non-crystalline GeSe, reaction Ge-Ge + HF → Ge-F + H-Ge of one molecule with one Ge-Ge bond, at one 2.62 Å bond picked for a low transition state, with the attacked Ge bonded to 2 Se and 2 Ge, and the leaving Ge to 1 Se and 2 Ge at angles of 81° and 101° to the bond, with the molecule beside it, before it reacts / r2SCAN+rVV10 (remark: a learned potential made the glass) / distance of the leaving Ge from the Ge under attack: 2.63 Å / Ge···F separation of the attacked centre and the guest molecule's F: 2.62 Å / distance d(F–H) between the molecule's F and the H being transferred: 1.01 Å / distance d(Ge–H) between the leaving and transferred atoms: 3.39 Å